At the PET-OMat-S (machine-learned potential) level, VTi3Te6 (R-3, No. 148) shows a shear modulus (Hill average) of 32.38 GPa, a Young's modulus (Hill average) of 76.17 GPa, an elastic constant C11 of 77.73 GPa, an elastic constant C12 of 14.42 GPa, an elastic constant C13 of 27.32 GPa and an elastic constant C33 of 59.71 GPa.
According to LDA, PdZrSi (P6_3mc, No. 186) has an energy of formation of -0.96 eV/atom.
According to DD-r2SCANH, C8H8OSe2 (P-1) (at 0.5 GPa) has a calculated band gap of 3.48 eV.
According to PBEsol, Hf2Cu2In2Se5S (Pm, No. 6) (under uniaxial strain of -3% in the [100] direction) has an energy relative to the unstrained cell of 2.552 meV/atom and a uniaxial stress, positive in tension of -1.019 GPa.